Calculated properties

full-Heusler Co2FeGa; r2SCAN meta-GGA; real part of the dielectric function at 633 nm: 9.5; imaginary part of the dielectric function at 633 nm: 38
monoclinic Ta5Nb2W5 [C2/m, no. 12]; r2SCAN meta-GGA; real part of the dielectric function at 633 nm: -0.96; imaginary part of the dielectric function at 633 nm: 21